First-principles data

amorphous Ga-Zn oxide (Ga:Zn = 1:5), O atom (bonded to 4 Zn; 3.25 Å from the defect) at interstitial H (charge -1; as a hydroxyl; nearest metals Zn at 2.4 Å, Zn at 2.4 Å, Zn at 2.6 Å, Zn at 2.6 Å and Zn at 3.3 Å) by HSE06 on r²SCAN geometries (remark: such values missed their lab check; a learned potential made the glass; it may ionize in a larger cell; metals trap two of the electrons, and in HSE06 such forms are almost never as stable as charge +1; includes a lasting rearrangement of the glass; the sign means little, as η is near 1) → oxygen-17 quadrupolar coupling C_Q -2.56 MHz
gaseous ethylbenzene (PhEt), C atom (bonded to 3 H and C), isolated molecular species by PBEsol ΔSCF on r²SCAN+rVV10 geometries → vacuum-referenced C 1s core-level binding energy calibrated against one experimental peak 290.48 eV, C 1s binding energy shift relative to C bonded to 4 H in gas-phase CH₄ -0.36 eV
Cl-atom loss on electron ionization of gaseous PbCl₂ (products: PbCl⁺ + Cl + 2 e⁻) by CCSD(T)//ωB97X-D3(BJ) (remark: not checked against measurements) → thermochemical threshold at 0 K 10.77 eV
an isolated pair of neutral Pd and Lu atoms, lowest electronic state found, head-on collision, by centre-of-mass energy by scalar-relativistic CCSD(T) (remark: not checked against measurements) → distance of closest approach r_0 at E = 1 eV 1.793 Å, distance of closest approach r_0 at E = 3 eV 1.725 Å, distance of closest approach r_0 at E = 10 eV 1.585 Å, distance of closest approach r_0 at E = 30 eV 1.399 Å, distance of closest approach r_0 at E = 100 eV 1.158 Å, distance of closest approach r_0 at E = 300 eV 0.939 Å
indium gallium oxide (amorphous, 1 In per 2 Ga), Ga atom (neighbours O at 1.81, 1.94, 1.94 and 2.07 Å; nearest metal Ga at 2.91 Å; 2.08 Å from the defect) at an O vacancy (charge +1; the missing O was bonded to 3 Ga; nearest metals Ga at 2.0 Å, Ga at 2.1 Å, Ga at 2.4 Å, Ga at 2.8 Å and Ga at 3.3 Å) by LAK on r²SCAN geometries (remark: a learned potential made the glass; this form is never the stable one in HSE06) → local s spin magnetization inside the PAW sphere 0.029 electrons, p spin population ρ_p inside the atom's PAW sphere 0.026 electrons, on-site d spin population (PAW sphere) 0.004 electrons
gaseous Ta(NtBu)H, name: (tert-butylimido)hydridotantalum by ωB97M-V//ωB97X-D3(BJ) (remark: not checked against measurements; spin-contaminated; lacks the spin-orbit correction) → anion vertical detachment energy 1.13 eV
amorphous In-Ga-Zn oxide (In:Ga:Zn = 1:1:2), Zn atom (neighbours O at 1.90, 2.03 and 2.03 Å; H at 1.68 Å; nearest metal In at 2.84 Å; 1.68 Å from the defect) at interstitial H (charge -1; as H on metal; nearest metals Zn at 1.7 Å, In at 2.0 Å, Zn at 2.5 Å, Ga at 3.1 Å and Zn at 3.1 Å) by DFT-r2SCAN (remark: not checked against measurements; a learned potential made the glass; usually not the lowest form at this charge; without the cell's charged background, about 0.2 eV higher per unit of positive charge; with the core hole its sign may differ) → initial-state Zn 1s core-level shift (CLS) from the mean Zn binding energy in the defect-free film 0.18 eV, Zn 1s BE shift (initial state only, same atom, defective minus pristine) -0.10 eV
polar dissociation of an isolated RuClBr₂ molecule to RuBr₂⁺ and Cl⁻ by electron impact by ωB97M-V//ωB97X-D3(BJ) (remark: not checked against measurements; a ground state's spin is unsure) → thermochemical threshold at 0 K 8.22 eV
low-density non-crystalline InGaZnO₄ (mass density 5.24 g/cm³), O atom (of a hydroxyl; neighbours Ga at 1.89 Å (which has 4 O), Zn at 2.02 Å (4 O); H at 0.973 Å; 0.97 Å from the defect) at interstitial H (charge +1; as a hydroxyl; nearest metals Ga at 2.4 Å, Zn at 2.5 Å, Ga at 2.7 Å, Ga at 3.4 Å and Zn at 3.5 Å), convolved with a 1 eV broadening function, energies calibrated on the observed peak of ZnO by r²SCAN with half a core hole (remark: not checked against measurements; a learned potential made the glass) → O K-edge absorption cross section at the 1st of 2 peaks 1.58 Mb, peak absorption cross section at the oxygen K edge (2nd peak out of 2) 0.56 Mb
Al₂O₃/Ga-terminated GaAs(001), Al atom (bonded to 5 O at 1.81 to 1.93 Å; 3.4 Å into the amorphous Al2O3 from the interface) in a stack by DFT-HSE06 (remark: one small model of the interface) → IAO partial charge on Al in the ground state 1.32 e
SiMe3Cl adsorbed on a free monolayer of h-BN, coverage 0.74 per nm², intact by r²SCAN+rVV10 (remark: not checked against measurements) → adsorption energy E_ads (negative = exothermic) -0.34 eV
polar orthorhombic (Pca21) HfO2 with Sn on 6.25% of the cation sites, stress-free, one quasi-random Hf30Sn2O64 cell by r²SCAN+rVV10 (remark: not checked against measurements) → cell length a 5.235 Å, b lattice parameter 5.015 Å, c 5.046 Å